{"compound": "MgO (magnesium monoxide)", "system": "sodium atom occupying a magnesium lattice site adjacent to a magnesium vacancy, charge 0, spin 3/2, about Cs symmetry, nucleus: Na with 6 O at 2.21 to 2.25 Å, part of the defect, 2.25 Å from the atom with the most spin", "method": "r2SCAN on HSE06 geometries", "e²qQ/h for ²³Na [MHz]": -1.57, "integrated spin magnetization in the atom's Voronoi volume [electrons]": -0.003}
{"compound": "low quartz (silicon(IV) oxide)", "system": "aluminum atom occupying a silicon lattice site adjacent to interstitial sodium, charge +1, spin 1/2, about C1 symmetry, nucleus: Na with 6 O at 2.18 to 2.55 Å, part of the defect, 3.45 Å from the atom with the most spin", "method": "r2SCAN on HSE06 geometries", "remark": "HSE06, which gave the structure, may spread the hole too far", "e²qQ/h for ²³Na [MHz]": -5.31, "integrated spin magnetization in the atom's Voronoi volume [electrons]": 0.000}